Calculated properties

We ran DFT-r2SCAN on β-BaZn2As2 (space group I4/mmm) and found that its electrons per atom (filled shells, As 4p) is 4.8 and its band centre from the Fermi level (filled shells, As 4p) is -2.82 eV.
We ran DFT-r2SCAN on YbNbO4 (space group C2/c) and found that its electrons per atom (filled shells, O 2p) is 4.8 and its band centre from the valence band top (filled shells, O 2p) is -2.55 eV.